Calculated properties

monoclinic Al6N5P (Cm) was studied in r2SCAN+D3(BJ) (remark: doubtful: it includes the strain energy of another functional's geometry), where its ΔHf equals -1.30 eV per atom.
A two-dimensional crystal of tungsten disulphide (WS2) was studied in optB86b-vdW, where its ΔHf equals -0.74 eV per atom.
rhombohedral ordered Ge0.25Si0.75 (R3m) (+1.5% biaxial strain in the (0001) plane) was studied in PBE+SOC, where its theoretical energy band gap equals 0.52 eV.
orthorhombic AlN7Sc4Y2 (Imm2) (+1% uniaxial strain along [100]) was studied in PBE, where its cell length a equals 3.265 Å, its b lattice parameter equals 4.622 Å, its c-axis lattice parameter equals 22.66 Å, its ρ equals 4.686 g/cm³, its mean distance to the closest neighbouring atom equals 2.247 Å and its smallest first-neighbour distance of nitrogen equals 2.151 Å.
Within SevenNet-l3i5 (machine-learned potential), tetragonal silicon dioxide (SiO2) (I4_1/amd) is found to have a ΔHf of -2.52 eV per atom. In the lab, SiO2 (α-quartz, P3121) shows a formation enthalpy of -217 kcal/mol (298 K).
orthorhombic Hf2LaNaO6 (Amm2) was studied in PBEsol, where its volume equals 13.7 Å³/atom.
tetragonal Al2As3Ga (I-4m2) was studied in PET-MAD-S 1.6 (machine-learned potential), where its arithmetic mean of the Voigt and Reuss shear moduli equals 39.84 GPa and its Hill Young's modulus EH equals 99.69 GPa.
B2 RuTi was studied in PBEsol, where its elastic constant C44 equals 94.56 GPa, its Voigt-Reuss-Hill Poisson ratio ν_VRH equals 0.286, its longitudinal wave speed cL in a polycrystal equals 6.686 km s⁻¹, its speed of sound (shear waves, polycrystal) equals 3.657 km s⁻¹ and its elastic-constant Debye temperature TD equals 502.1 K.